Calculated properties

Q: What does a mean-field microkinetic model on r²SCAN+rVV10//rev-vdW-DF2 (worse than guessing on published processes) give for thermal ALD of Ir on Ir(100) from Ir(acac)(CO)2, then H2O (doses: 10 Pa for 2 s then 100 Pa for 10 s, with 5 s purges, acac: acetylacetonate) (remark: this model missed its lab check; the model has no sink for the precursor's carbon, so any that stays limits growth; no sign that the precursor is stable)?
A: The highest temperature of the ALD window, scanned from 50 to 400 °C is 400 °C.

Q: What does a mean-field microkinetic model on RPBE//rev-vdW-DF2 (worse than guessing on published processes) give for platinum thermal ALD on the Pt(111) surface by alternating Pt(CH2CHCH2)2 and H2 pulses (doses: 10 Pa for 2 s then 100 Pa for 10 s, with 5 s purges) (remark: this model missed its lab check; the precursor already loosens a ligand as it lands; the model has no sink for the precursor's carbon, so any that stays limits growth; no sign that the precursor is stable)?
A: The highest temperature of the ALD window, scanned from 50 to 400 °C is 125 °C.

Task: estimate the result of a mean-field microkinetic model on rev-vdW-DF2 (worse than guessing on published processes) for thermal ALD of Ni on Ni(111) from Ni[CH3C(NCH3)2]2, then O3 (doses: 10 Pa for 2 s then 100 Pa for 10 s, with 5 s purges, Me-amd: N,N'-dimethylacetamidinate) (remark: this model missed its lab check; the growth of metal is probably false, as such processes give oxides; may miss an oxide, with no Hubbard U; the model has no sink for the precursor's carbon, so any that stays limits growth; no sign that the precursor is stable; saturation is unsure, as dense layers rebuild the surface; rests on which adsorbates are assumed to crowd each other; the precursor may go on decomposing, so the real window may end far lower; the film may be impure).
Answer: highest temperature of the ALD window, scanned from 50 to 400 °C 400 °C